FeGa3 in P42/mnm, interstitial B by r²SCAN -> binding energy of one added B atom -2.08 eV, volume that one added B atom takes up 8.9 Å³, change of the cell's net moment with one B atom added 1 μB
Sc2BiSe in P63/mmc, (10-10) surface by r²SCAN -> surface energy 0.73 J/m2
Nb2B in I4/mcm, (001) surface by r²SCAN -> work function 4.89 eV
Ti3PtC in Imma by r²SCAN -> density 8.21 g/cm³, energy above competing phases -35 meV/atom, cohesive energy 6.41 eV/atom, states at Fermi level 0.33 per eV per atom
Bi4SiSe7 in P-3m1 by r²SCAN+D4 -> density 7.03 g/cm³, energy above competing phases 113 meV/atom
Sr3Nb2O8 in R-3m by r²SCAN -> electronic permittivity by r2SCAN 3.43
ringwoodite (dimagnesium silicate) by r²SCAN (remark: with most of the surface rearranged) -> elongation of the equilibrium shape 1, flatness of the equilibrium shape 1, share of the equilibrium shape on its main form of face 61 %, mean surface energy of the equilibrium shape 1.75 J/m², formation energy of a 5 nm particle -2.911 eV per atom, sphericity of the equilibrium shape 0.962
RhCu6 in R-3m by r²SCAN -> volume 11.9 Å³/atom
CeFe2Al10 in Cmcm by r²SCAN -> net moment 0.00 μB/atom
Fe5Ga2Ge in I4/mmm by r²SCAN -> calculated band gap 0.00 eV
pyrite-type CdSe2 by r²SCAN+rVV10 -> bulk modulus 61 GPa
Ba6Au3Sb (20-1) in P21/m by r²SCAN -> adsorption energy of H by r2SCAN -0.61 eV, adsorption energy of S by r2SCAN -3.10 eV, adsorption energy of H less that of S by r2SCAN 2.49 eV
Hf3ZrC4 in Pm-3m by r²SCAN+rVV10 -> volume 12.6 Å³/atom
Fe6Ga2B (110) in Fm-3m by r²SCAN -> surface energy 2.04 J/m2
CaBeS2 in I-42d by HSE06 -> calculated band gap 3.81 eV
NaNd(CO3)2 in Pmc21 by G0W0 with the Bethe-Salpeter equation (from r²SCAN) (remark: estimated for the indirect exciton, with the direct one at 6.03 eV; 4f levels left out) -> calculated optical gap by G0W0 and the Bethe-Salpeter equation 5.87 eV